DFT results

r²SCAN predicts that HfZrTi2O8 (C2/m) (-0.5% biaxial strain in the (100) plane) has a maximum distance from Hf to its first-shell neighbors of 2.090 Å and an out-of-plane strain ε<sub>⊥</sub> for the (100) orientation of 0.617 %. GGA-PBEsol predicts that Ge1 Hf1 O4 (#31) (under biaxial strain of -1.6% in the (001) plane) has a maximum distance from Hf to its first-shell neighbors of 2.126 Å and an out-of-plane strain ε<sub>⊥</sub> for the (001) orientation of 2.440 %. GGA-PBEsol gives BaCaHfZrO6 (Pmmm) (at 9 GPa) a maximum distance from Hf to its first-shell neighbors of 2.029 Å and a relative volume variation of -4.668 %. GGA-PBE gives Hf1 O4 W1 (#7) (under biaxial strain of +1.6% in the (010) plane) a maximum distance from Hf to its first-shell neighbors of 2.209 Å and an out-of-plane strain ε<sub>⊥</sub> for the (010) orientation of -1.451 %.